* W2Nb (I4/mmm), (100) surface plane, 8.0 Å thick: PBE surface energy γ 3.56 J/m2
* NiPdSi2 (Pmn2_1), (100) surface plane, 3.4 Å thick: PBE surface energy γ 1.37 J/m2
* zinc-blende GaAs (F-43m), (110) surface, 4.0 Å film: LDA surface energy γ 0.67 J/m2 [observed: surface energy = 0.86 J/m² (zinc-blende, (110) face)]
* GaAgAsBr (Cc), (010) surface plane, 8.3 Å thick: WC (remark: doubtful: it includes the strain energy of another functional's geometry) surface energy γ 0.22 J/m2
* MgCdZn2S4 (P3m1), (11-20) surface, 3.9 Å film: PBEsol surface energy γ 0.40 J/m2
* GaAlN2 (P3m1), (11-20) surface, 9.5 Å film: LDA (remark: doubtful: it includes the strain energy of another functional's geometry) surface energy γ 2.27 J/m2
* PbCl2-type BaBr2, (001) surface plane, 9.9 Å thick: PBEsol surface energy γ 0.22 J/m2
* Cd2PCl (P3m1), (11-20) surface plane, 8.6 Å thick: PBEsol surface energy γ 0.21 J/m2
* rock-salt TiC (Fm-3m), (110) surface, 9.1 Å film: MEAM (force field) surface energy γ 3.57 J/m2 [observed: TiC (Fm-3m): mean surface energy = 1.19 J/m² (face)]
* ZnMgSe2 (R3m), (11-20) surface plane, 10.2 Å thick: PBEsol surface energy γ 0.44 J/m2
* Al2NiRu (P4/mmm), (110) surface plane, 6.3 Å thick: PBE (remark: doubtful: it includes the strain energy of another functional's geometry) surface energy γ 1.90 J/m2
* InCd (P4/nmm), (110) surface plane, 6.7 Å thick: PET-OMAD-S (machine-learned potential) surface energy γ 0.47 J/m2